Calculated properties

1. Pb2HfTiN4 (Cm), (1,1) superlattice: DFT (PBEsol) mean distance from Ti to its 4 nearest neighbours 1.920 Å, mean distance from Hf to its 4 nearest neighbours 2.048 Å